First-principles data

Q: What does DFT (PBEsol) give for the point defect Cd_Ag in AgCNS (space group Pnnm) (site fraction 1/8) (remark: doubtful: the moment doesn't fit the electron count, so bands are partly filled on this k-mesh)?
A: The total magnetization of the cell is 0.776 Bohr magnetons and the largest single-site spin moment (m_max) is 0.136 Bohr magnetons.